Simulation summary

With r2SCAN, we obtain for MnInF5 in Cmcm a largest spin moment on one atom of 4.630 μB.

With optB86b-vdW, we obtain for SnSi2CGe2 in P3m1 a volume of 18.3 Å³/atom.

Calculations on CuCo2O4 in Fd-3m with LDA yield a net magnetic moment of 0.13 μB/atom.

With LDA, we obtain for Mg2STe in P3m1 (remark: doubtful; without LO-TO splitting) a highest zone-center phonon frequency of 355 cm-1.

Calculations on AuZn3 in Pm-3m with PET-OMAD-S (machine-learned potential) yield a bulk modulus of 121 GPa.

With PET-MAD-S 1.6 (machine-learned potential), we obtain for Ti3Ge2Si in P63/mmc a volume of 17.1 Å³/atom.

With LAK, we obtain for PtTl4 in Im-3m (at 2 GPa) a density of states within about 0.2 eV of the Fermi level of 0.618 states/eV per atom.

With MACE-MPA-0 (machine-learned potential), we obtain for cubic BaTiO3 in Pm-3m a longitudinal speed of sound in a polycrystal of 7.267 km/s, a transverse speed of sound in a polycrystal of 4.212 km/s and an elastic Debye temperature of 590.3 K. Experimentally, BaTiO3 (P4mm) has a longitudinal speed of sound of 5470 m/s (298 K, poled ceramic, along poling axis, constant D (piezoelectrically stiffened)) and a transverse speed of sound of 3.03 km/s (density 5.5 g/cm3).